DFT results

Crystal  Space group  Case  Theory  Remark  Result
stannite Cu2CdGeTe4  -  Si interstitial (Si_{i})  r2SCAN+rVV10, against HSE06's band edges  -  defect's deepest level, from the nearer band edge 0.28 eV
orthorhombic ScCoAl  Amm2, orthorhombic  (011) surface plane  DFT-r2SCAN  -  surface energy 1.68 J/m2
triclinic Hg8Zn3NiSe12  P1, triclinic  -  DFT-HSE06  -  calculated band gap 0.62 eV
orthorhombic Sr2La2O5  Cmcm, orthorhombic  (110) surface plane  the study of adsorption in HSE06+D4 (starting from r2SCAN's structures)  -  adsorption energy of F by HSE06+D4 0.255 eV
tetragonal AgZn2BO4  I-4, tetragonal  -  DFT-r2SCAN  -  calculated band gap 0.85 eV
ZnGaPS  R3m  (01-15) surface  DFT-r2SCAN  may be polar  surface energy 1.00 J/m2
Tl2Pt5S6  P21/c  -  DFT-r2SCAN  -  magnetic moment 0.00 μB/atom
h-YInO3  -  -  DFT-r2SCAN  no self-trapped carrier was found  electron self-trapping energy 0.00 eV
trigonal Ba2CaO3  P-3m1, trigonal  -  DFT-HSE06  -  calculated least direct gap 3.79 eV; calculated band gap with spin-orbit coupling 3.64 eV
trigonal LaMg6Ge2  P-3m1, trigonal  (01-12) surface plane  DFT-r2SCAN  -  surface energy 0.62 J/m2
Ba6Ga2O8(O2)  I4/m  carriers: electrons  DFT-HSE06  -  least vertical distance from the electrons' band to the next, near its edge, in HSE06, up to 5 eV 1.69 eV
monoclinic CdC6O4N10H8  C2/c, monoclinic  (001) surface plane  r2SCAN+rVV10  -  semilocal electron affinity 1.18 eV; semilocal ionisation energy 5.78 eV
tetragonal CeGeO4  I41/amd, tetragonal  -  DFT-HSE06  -  volume 13.3 Å³/atom
rhombohedral Ba4ZrO6  R-3c, rhombohedral  vanadium-on-Zr substitution  the study of a defect in HSE06 (with r2SCAN's lattice and size correction)  -  defect's donor level by HSE06, below the conduction-band bottom 2.54 eV; defect's acceptor level by HSE06, above the valence-band top 2.78 eV; defect's deepest level by HSE06, from the nearer band edge 2.04 eV
monoclinic TiTe3  P21/m, monoclinic  -  r2SCAN+D4  -  barrier to sliding 1.97 meV/Å²; barrier to sliding, at the harder gap if there are two 1.97 meV/Å²
tetragonal Ta5Ni4P4  I4/m, tetragonal  -  DFT-r2SCAN  -  shear modulus 124 GPa; Young's modulus 317 GPa